Simulation summary

| formula | space group | case | functional | remark | minimum Pd–Se interatomic distance in charge state +4 [Å] | minimum Pd–As interatomic distance in charge state +3 [Å] |
|---|---|---|---|---|---|---|
| monoclinic As₂Se₃ | C2/m | Pdᵢ defect | HSE06 hybrid DFT | this charge state isn't settled | 2.53 | 2.44 |